r2SCAN predicts that In₃CoY₃Ge₂ (P6̄2m, No. 189) has a principal component of the electric field gradient at the indium site of -13.6 ×10²¹ V/m², an In-site field-gradient asymmetry parameter of 0.10, an absolute value of the nuclear quadrupole coupling constant of indium of 254 MHz, a highest nuclear quadrupole resonance frequency of indium of 42.3 MHz, a principal component of the electric field gradient at the germanium site of -9.58 ×10²¹ V/m² and a Ge-site field-gradient asymmetry parameter of 0.00.
r²SCAN+rVV10 predicts that K₃HPo (Pm3̄m, No. 221) has a principal component of the electric field gradient at the potassium site of -1.44 ×10²¹ V/m², a K-site field-gradient asymmetry parameter of 0.00, an absolute value of the nuclear quadrupole coupling constant of potassium of 2.10 MHz, a highest nuclear quadrupole resonance frequency of potassium of 1.05 MHz, a principal component of the electric field gradient at the hydrogen site of 0.00 ×10²¹ V/m² and a principal component of the electric field gradient at the polonium site of 0.00 ×10²¹ V/m².
r²SCAN+rVV10 predicts that C₆H₇N₅O₄S (P1̄, No. 2) has a principal component of the electric field gradient at the sulfur site of 5.10 ×10²¹ V/m², a S-site field-gradient asymmetry parameter of 0.23, an absolute value of the nuclear quadrupole coupling constant of sulfur of 8.56 MHz and a highest nuclear quadrupole resonance frequency of sulfur of 4.32 MHz.
r2SCAN predicts that Ba2Ag2ZnO2Se2 (I4/mmm) has a principal component of the electric field gradient at the silver site of -1.68 ×10²¹ V/m², an Ag-site field-gradient asymmetry parameter of 0.00, a principal component of the electric field gradient at the barium site of 0.34 ×10²¹ V/m², a Ba-site field-gradient asymmetry parameter of 0.00, an absolute value of the nuclear quadrupole coupling constant of barium of 1.94 MHz and a highest nuclear quadrupole resonance frequency of barium of 0.971 MHz.